First-principles data

According to PBEsol, the band of the bend of OH bonded to Hf and Si (one mode per cell) at the reacting site before the step O-HfI3* + H → O-HfI2* + HI (earlier: HfI4 binds at O-H and loses I as HI) on α-cristobalite SiO2(101) with 4.9 single silanols per nm² (1.6 nm² cell) (remark: not checked against measurements; rough, from few k-points) has an integrated IR absorption intensity per cell, summed over both in-plane polarisations of 130 km/mol.

At the r²SCAN+rVV10 level, the band of the antisymmetric Si-N stretch of N bonded to Hf and two Si (one mode per cell) at the reacting site after the step N-H* + HfI4 → N-HfI3* + HI on β-Si3N4(0001) with 6.0 NH2/nm² and 6.0 NH/nm² (lateral cell size 1.5 nm²) (remark: not checked against measurements; the product may have lower forms) shows an out-of-plane IR intensity per cell of 55 km/mol.

At the PBEsol level, the band of the antisymmetric deformation of CH3 bonded to Ge (2 modes per cell) at the reacting site before the step CH3* + H* → CH4(g) (at two bonded surface atoms (Ge-CH3 and Ge-H)) on otherwise H-saturated Si(110) surface (lateral cell size 1.3 nm²) (remark: not checked against measurements; rough, from few k-points) shows an integrated IR absorption intensity per cell, summed over both in-plane polarisations of 9.2 km/mol.

At the rev-vdW-DF2 level, the band of the O-H stretch of hydrogen-bonded OH bonded to two Hf (the higher in wavenumber of 2 such; one mode per cell) at the reacting site after the step O-H* + Si(nPr)Cl3 → O-Si(nPr)Cl2* + HCl on OH-covered monoclinic HfO2(-111) (2.3 terminal OH nm⁻², 2.3 bridging OH nm⁻²) (lateral cell size 1.3 nm²) (remark: not checked against measurements; the product may have lower forms) shows an out-of-plane IR intensity per cell of 45 km/mol.

At the r²SCAN+rVV10 level, the band of the symmetric Mo-O stretch of O bonded to Mo and Ru (one mode per cell) at the reacting site before the step MoO2Cl* → MoO2* + Cl* (earlier: MoO2Cl2 dissociates at its bond to Cl) on pristine Ru(0001) (lateral cell size 1.0 nm²) (remark: not checked against measurements) shows an out-of-plane IR intensity per cell of 1.3 km/mol.

According to PBEsol, the band of the bend of OH bonded to Ga (one mode per cell) at the reacting site after the step O-SiH3* + H2O → O-SiH2(OH)* + H2 (earlier: SiH3(NiPr2) binds at O-H and loses NiPr2 as HNiPr2) on amorphous InGaZnO4 with 6.9 OH per nm² (1.2 nm² cell) (remark: not checked against measurements; one small patch, and a learned potential made the glass; the product may have lower forms) has an out-of-plane IR intensity per cell of 10 km/mol.